Computed values

According to HSE12, the (100) facet of ScRhAu2 in I4/mmm, no. 139 (3.9 Å film) has an E_vac − E_F of 4.19 eV.
According to r2SCAN+SOC, a neutral V_Ta center in TaNbIn in I4mm, no. 107 (27-atom cell) has a density of states N(E) averaged over approximately E_F ± 0.4 eV of 0.755 states/eV per atom.
At the r2SCAN+rVV10+SOC level, Ge2Si in P1, no. 1 shows a computed maximum gap around the Fermi energy of 0.345 eV and a computed gap between the highest occupied and lowest unoccupied levels of 0.345 eV.
According to mBEEF, Ta substituting for Zr in HfZr2TiSi8 in Amm2 (25% Ta) has a density of states N(E) averaged over approximately E_F ± 0.4 eV of 0.307 states/eV per atom.
At the HSE level, an As_Se center (site 1 of 2) in ScInSe2 in R3m, no. 160 (1 in 26) shows a ΔE_sub of 1.79 eV.
According to r²SCAN, La3Rh9B2Sb in P-3m1, no. 164 has a density of states N(E) averaged over approximately E_F ± 0.4 eV of 0.648 states/eV per atom.
As measured, bulk VO2 (phase not stated) has a band gap of 0.6 eV (approximate value). At the DFT-LDA level, the (110) facet of vanadium dioxide in I4/m, no. 87 (14.1 Å film) shows a computed band gap of 0.00 eV.
According to r²SCAN, Ga substituting for Ge (site 1 of 3) in La2Ni3AlGe4 in P-4m2 (12.5% Ga) has a lattice parameter a of 4.160 Å, a unit cell dimension c of 10.21 Å, an average of the 4 shortest interatomic distances from the doping site of 2.428 Å and a relative change in volume per atom of -0.029 %.
At the HSE level, the (100) facet of stannite Ag2CdGeSe4 (11.7 Å film) shows an E_vac − E_CBM of 4.90 eV.
At the DFT-LDA level, the (11-20) facet of Ti6GaC in R-3, no. 148 (11.6 Å film) (remark: doubtful: it includes the strain energy of another functional's geometry) shows a surface energy γ of 2.27 J/m².
At the DD-r2SCANH level, VH4O2I2 in C2/m, no. 12 shows a highest spin moment of any atom of 2.691 Bohr magnetons.
According to GGA-PBEsol, a (100) film of WIr3 (about 9 Å thick ({0001} on the underlying hexagonal axes)) has an E_vac − E_F of 5.41 eV.
At the r²SCAN level, Ba3SiO in I4/mcm, no. 140 (remark: doubtful: the gap is so narrow that the bands may be inverted) shows a harmonic average of the effective mass of holes over crystal directions of 0.228 m_e.
At the r²SCAN level, a neutral V_Ga center in Ca2AuGa in Fm-3m, no. 225 (32-atom cell, from the pure elements) shows a ΔE_f of 0.51 eV.
According to PET-OMAD-S+D3(BJ) (machine-learned potential), Ga2SeS in P-3m1, no. 164 has a V/N of 21.5 Å³ per atom.
At the HSE level, a neutral Ge vacancy (6-fold site) in Nb10Ge7 in P-31m (34-atom cell, Ge-rich) (remark: doubtful: it includes the strain energy of another functional's geometry) shows a ΔE_f of 1.74 eV.